Calculated properties

We ran r2SCAN meta-GGA on Ni₈InAu₃Zn₄ (Immm, No. 71) (remark: doubtful: the cell and its end members may not have kept one structure) and found that its mixing energy relative to Ni₂AuZn and Ni₂InZn in the I4/mmm structure is -6.588 meV atom⁻¹.